Computed values

DFT-r2SCAN gives wurtzite Al0.75Sc0.25N with Y on 12.5% of the cation sites (stress-free, one quasi-random Al30Sc12Y6N48 cell) (remark: not checked against measurements) a lattice constant a of 3.324 Å and a unit-cell edge c of 5.046 Å. DFT-r2SCAN predicts that the fcc Ir Σ33(225)/[1-10] symmetric tilt boundary has a distance from the centre of the largest interstitial void to the nearest atomic nucleus of 2.16 Å.